Simulation summary

Crystal & Symmetry & Case & Functional & Lowest Γ-point phonon frequency excluding acoustic modes (imaginary reported as negative) [cm^-1] \\
\hline
Cs2ZrCl6 & P-3m1, No. 164 & under uniaxial strain of +1% in the [1-100] direction & DFT (PBEsol) & 40.63 \\